First-principles data

According to PET-OMat-S (machine-learned potential), NiPt3Si4 (space group Pm) has a shear modulus (Hill average) of 63.95 GPa, a Young's modulus (Hill average) of 170.5 GPa, a highest zone-centre vibration of the computed cell of 426.3 cm⁻¹, an energy of mixing from NiSi and PtSi in the Pnma structure of 5.617 meV/atom, a Poisson's ratio (Hill average) of 0.333 and a longitudinal speed of sound in a polycrystal of 4.865 km/s.
At the PET-OMAD-S+D3(BJ) (machine-learned potential) level, SiSTe (space group P2_1/c, #14) shows a shear modulus (Hill average) of 13.81 GPa, a Young's modulus (Hill average) of 34.39 GPa and a Poisson's ratio (Hill average) of 0.245.
At the r2SCAN level, MgZn2SSe2 (space group Cm, #8) shows a shear modulus (Hill average) of 25.96 GPa, a Young's modulus (Hill average) of 68.47 GPa, a Poisson's ratio (Hill average) of 0.319, a longitudinal speed of sound in a polycrystal of 4.818 km/s, a transverse speed of sound in a polycrystal of 2.486 km/s and an elastic Debye temperature of 292.5 K.
According to MACE-MPA-0 (machine-learned potential), K2BeGeCl6 (space group R3, #146) (remark: doubtful: it relaxed to a cell whose proportions differ from the given one's by over 8%) has a shear modulus (Hill average) of 2.87 GPa, a Young's modulus (Hill average) of 7.81 GPa, an elastic constant C11 of 16.30 GPa, an elastic constant C12 of 8.86 GPa, an elastic constant C13 of 8.17 GPa and an elastic constant C33 of 8.40 GPa.
At the PBEsol level, ordered In0.8Ga0.2As0.6Sb0.4 (space group Cm, #8) shows a shear modulus (Hill average) of 25.42 GPa, a Young's modulus (Hill average) of 65.41 GPa, a Poisson's ratio (Hill average) of 0.286, a Vickers hardness (empirical estimate) of 3.839 GPa, a longitudinal speed of sound in a polycrystal of 3.882 km/s and a transverse speed of sound in a polycrystal of 2.124 km/s.
According to MACE-MPA-0 (machine-learned potential), Sr3PtGa3Ge2 (space group P-62m, #189) has a shear modulus (Hill average) of 21.93 GPa, a Young's modulus (Hill average) of 57.17 GPa, an elastic constant C11 of 61.97 GPa, an elastic constant C12 of 38.97 GPa, an elastic constant C13 of 34.77 GPa and an elastic constant C33 of 103.2 GPa.
According to PET-OMat-S (machine-learned potential), ZrTa2Ir2Ga2 (space group R-3m, #166) has a shear modulus (Hill average) of 62.76 GPa, a Young's modulus (Hill average) of 163.9 GPa, an elastic constant C11 of 258.0 GPa, an elastic constant C12 of 121.3 GPa, an elastic constant C13 of 96.47 GPa and an elastic constant C33 of 163.0 GPa.
At the PET-MAD-S 1.6 (machine-learned potential) level, Mg4Au6InHg (space group P2/m, #10) shows a shear modulus (Hill average) of 19.16 GPa, a Young's modulus (Hill average) of 53.41 GPa, a highest zone-centre vibration of the computed cell of 251.8 cm⁻¹, a Poisson's ratio (Hill average) of 0.394, a longitudinal speed of sound in a polycrystal of 3.015 km/s and a transverse speed of sound in a polycrystal of 1.261 km/s.
At the Stillinger-Weber (force field) level, ordered Zn0.25Cd0.25Hg0.5S0.75Se0.25 (space group Pm, #6) shows a shear modulus (Hill average) of 28.20 GPa, a Young's modulus (Hill average) of 73.95 GPa, a highest zone-centre vibration of the computed cell of 424.1 cm⁻¹, an energy of mixing from Cd2Hg2S3Se and Zn2Hg2S3Se in the Pm structure of 6.833 meV/atom, a Poisson's ratio (Hill average) of 0.311 and a longitudinal speed of sound in a polycrystal of 4.005 km/s.
According to PET-OMat-S (machine-learned potential), NbRuCoAg (space group Pmmm, #47) has a shear modulus (Hill average) of 90.42 GPa, a Young's modulus (Hill average) of 233.6 GPa and a Poisson's ratio (Hill average) of 0.291.
According to PET-OMat-S+D3(BJ) (machine-learned potential), Zn5HgSe6 (space group P1, #1) has a shear modulus (Hill average) of 28.11 GPa, a Young's modulus (Hill average) of 73.66 GPa, a highest zone-centre vibration of the computed cell of 238.4 cm⁻¹, a Poisson's ratio (Hill average) of 0.310, a longitudinal speed of sound in a polycrystal of 3.959 km/s and a transverse speed of sound in a polycrystal of 2.076 km/s.
According to PBEsol, ordered Cd0.5Hg0.5Se (space group Cm, #8) has a shear modulus (Hill average) of 14.72 GPa, a Young's modulus (Hill average) of 40.35 GPa, a Poisson's ratio (Hill average) of 0.370, a longitudinal speed of sound in a polycrystal of 3.236 km/s, a transverse speed of sound in a polycrystal of 1.468 km/s and an elastic Debye temperature of 161.1 K.
According to SevenNet-l3i5 (machine-learned potential), TiPdIn (space group P-62m, #189) has a shear modulus (Hill average) of 19.61 GPa, a Young's modulus (Hill average) of 55.85 GPa, an elastic constant C11 of 169.8 GPa, an elastic constant C12 of 142.6 GPa, an elastic constant C13 of 102.8 GPa and an elastic constant C33 of 120.1 GPa.
According to PET-OMAD-S+D3(BJ) (machine-learned potential), CdNbVO6 (space group Amm2) has a shear modulus (Hill average) of 10.94 GPa, a Young's modulus (Hill average) of 31.05 GPa, a highest zone-centre vibration of the computed cell of 1050 cm⁻¹, a Poisson's ratio (Hill average) of 0.420, a longitudinal speed of sound in a polycrystal of 4.688 km/s and a transverse speed of sound in a polycrystal of 1.745 km/s.
At the r2SCAN level, BeZnTe2 (space group Pmn21) shows a shear modulus (Hill average) of 32.98 GPa, a Young's modulus (Hill average) of 82.37 GPa, a Poisson's ratio (Hill average) of 0.249, a longitudinal speed of sound in a polycrystal of 4.273 km/s, a transverse speed of sound in a polycrystal of 2.472 km/s and an elastic Debye temperature of 278.1 K.
According to PET-OMat-S (machine-learned potential), ScAl4As3Se3 (space group Pmm2, #25) has a shear modulus (Hill average) of 16.02 GPa, a Young's modulus (Hill average) of 42.26 GPa, a highest zone-centre vibration of the computed cell of 400.1 cm⁻¹, an energy of mixing from Al5As3Se3 and Sc5As3Se3 in the Pmm2 structure of 51.26 meV/atom, a Poisson's ratio (Hill average) of 0.319 and a longitudinal speed of sound in a polycrystal of 4.122 km/s.
At the r2SCAN level, Sr2CdGe2OS6 (space group P-421m) shows a shear modulus (Hill average) of 18.92 GPa, a Young's modulus (Hill average) of 49.77 GPa, an elastic constant C11 of 74.74 GPa, an elastic constant C12 of 35.13 GPa, an elastic constant C13 of 25.86 GPa and an elastic constant C33 of 80.13 GPa.
According to PBEsol, PbCd3Se3S (space group Cm, #8) has a shear modulus (Hill average) of 10.24 GPa, a Young's modulus (Hill average) of 28.10 GPa, a highest zone-centre vibration of the computed cell of 290.1 cm⁻¹, an energy of mixing from PbCd3S4 and PbCd3Se4 in the Cm structure of -2.936 meV/atom, a Poisson's ratio (Hill average) of 0.371 and a longitudinal speed of sound in a polycrystal of 2.872 km/s.
At the SevenNet-0 (machine-learned potential) level, Mg2Pt3Al (space group Cmmm, #65) shows a shear modulus (Hill average) of 33.51 GPa, a Young's modulus (Hill average) of 93.31 GPa, a Poisson's ratio (Hill average) of 0.392, a longitudinal speed of sound in a polycrystal of 4.013 km/s, a transverse speed of sound in a polycrystal of 1.690 km/s and an elastic Debye temperature of 227.8 K.
According to MACE-MPA-0 (machine-learned potential), AuCoS2 (space group P2/c, #13) has a shear modulus (Hill average) of 32.51 GPa, a Young's modulus (Hill average) of 87.63 GPa, a Poisson's ratio (Hill average) of 0.348, a longitudinal speed of sound in a polycrystal of 4.206 km/s, a transverse speed of sound in a polycrystal of 2.032 km/s and an elastic Debye temperature of 265.1 K.
At the MACE-MPA-0 (machine-learned potential) level, Zr5NbBC4 (space group C2/m) shows a shear modulus (Hill average) of 134.6 GPa, a Young's modulus (Hill average) of 334.8 GPa, a highest zone-centre vibration of the computed cell of 587.4 cm⁻¹, an energy of mixing from Zr5NbC5 and Zr5NbB5 in the C2/m structure of -16.61 meV/atom, a Poisson's ratio (Hill average) of 0.244 and a longitudinal speed of sound in a polycrystal of 7.842 km/s.
At the PBEsol level, Li3AgF4 (space group Pm-3m, #221) shows a shear modulus (Hill average) of 20.70 GPa, a Young's modulus (Hill average) of 56.40 GPa, a highest zone-centre vibration of the computed cell of 435.3 cm⁻¹, a Poisson's ratio (Hill average) of 0.362, a longitudinal speed of sound in a polycrystal of 5.051 km/s and a transverse speed of sound in a polycrystal of 2.347 km/s.
At the PBEsol level, Sr3Ni (space group P6_322, #182) shows a shear modulus (Hill average) of 12.14 GPa, a Young's modulus (Hill average) of 30.13 GPa, an elastic constant C11 of 34.61 GPa, an elastic constant C12 of 11.39 GPa, an elastic constant C13 of 10.84 GPa and an elastic constant C33 of 39.30 GPa.
According to SevenNet-0 (machine-learned potential), HfZrTiNi4AsP3 (space group Pm, #6) has a shear modulus (Hill average) of 57.28 GPa, a Young's modulus (Hill average) of 152.9 GPa, a highest zone-centre vibration of the computed cell of 369.5 cm⁻¹, an energy of mixing from HfZrTiNi4As4 and HfZrTiNi4P4 in the Pm structure of -15.10 meV/atom, a Poisson's ratio (Hill average) of 0.335 and a longitudinal speed of sound in a polycrystal of 5.574 km/s.
According to MACE-MPA-0 (machine-learned potential), MnRhCoGa (space group F-43m, #216) has a shear modulus (Hill average) of 79.50 GPa, a Young's modulus (Hill average) of 208.4 GPa, an elastic constant C11 of 239.3 GPa, an elastic constant C12 of 155.5 GPa, an elastic constant C44 of 121.9 GPa and a Poisson's ratio (Hill average) of 0.311.
At the PET-OMat-S (machine-learned potential) level, Ce3YAg8In4 (space group Pm-3m, #221) shows a shear modulus (Hill average) of 24.04 GPa, a Young's modulus (Hill average) of 64.16 GPa, a highest zone-centre vibration of the computed cell of 152.2 cm⁻¹, an energy of mixing from CeAg2In and YAg2In in the Fm-3m structure of 0.761 meV/atom, a Poisson's ratio (Hill average) of 0.334 and a longitudinal speed of sound in a polycrystal of 3.371 km/s.
At the PET-OMAD-S (machine-learned potential) level, CsScS2 (space group P6_3/mmc, #194) shows a shear modulus (Hill average) of 29.73 GPa, a Young's modulus (Hill average) of 74.48 GPa, an elastic constant C11 of 85.78 GPa, an elastic constant C12 of 29.79 GPa, an elastic constant C13 of 27.88 GPa and an elastic constant C33 of 111.9 GPa.
According to PBEsol, Na2AgCl3 (space group C2/m) has a shear modulus (Hill average) of 12.87 GPa, a Young's modulus (Hill average) of 34.27 GPa, a Poisson's ratio (Hill average) of 0.331, a longitudinal speed of sound in a polycrystal of 3.877 km/s, a transverse speed of sound in a polycrystal of 1.948 km/s and an elastic Debye temperature of 234.9 K.
According to PET-OMat-S (machine-learned potential), Ta2NbGaN (space group Cmc2_1, #36) has a shear modulus (Hill average) of 78.56 GPa, a Young's modulus (Hill average) of 208.5 GPa, a highest zone-centre vibration of the computed cell of 618.0 cm⁻¹, an energy of mixing from Ta3GaN and Nb3GaN in the Cmcm structure of -6.610 meV/atom, a Poisson's ratio (Hill average) of 0.327 and a longitudinal speed of sound in a polycrystal of 5.012 km/s.
According to PET-MAD-S 1.6 (machine-learned potential), Mg3Sc4Hf (space group P4/mmm, #123) has a shear modulus (Hill average) of 24.04 GPa, a Young's modulus (Hill average) of 62.53 GPa, an elastic constant C11 of 92.15 GPa, an elastic constant C12 of 13.55 GPa, an elastic constant C13 of 48.00 GPa and an elastic constant C33 of 69.93 GPa.
According to BEEF-vdW, ordered Ca3Si0.5Ge0.5O (space group Fm-3m, #225) has a shear modulus (Hill average) of 48.90 GPa, a Young's modulus (Hill average) of 113.6 GPa, a highest zone-centre vibration of the computed cell of 374.7 cm⁻¹, a Poisson's ratio (Hill average) of 0.162, a longitudinal speed of sound in a polycrystal of 6.470 km/s and a transverse speed of sound in a polycrystal of 4.110 km/s.
According to PET-OMAD-S (machine-learned potential), Ga2SiSe (space group I-42d, #122) has a shear modulus (Hill average) of 32.07 GPa, a Young's modulus (Hill average) of 81.50 GPa, an elastic constant C11 of 87.54 GPa, an elastic constant C12 of 46.83 GPa, an elastic constant C13 of 43.07 GPa and an elastic constant C33 of 91.80 GPa.